Simulation summary

formula	functional	remark	result
monolayer MoS$_{2}$ stacked on monolayer PdSe$_{2}$	r²SCAN+rVV10	-	binding energy 15.9 meV/Å²; spacing 3.29 Å; interface dipole 0.0546 eV
tetragonal CaWO$_{4}$(001) contacted by tetragonal YB$_{4}$(001)	r²SCAN+rVV10 with HSE06 band edges	this method failed a lab check: a barrier's change between two metals on one substrate	electron barrier 0.442 eV; hole barrier 5.14 eV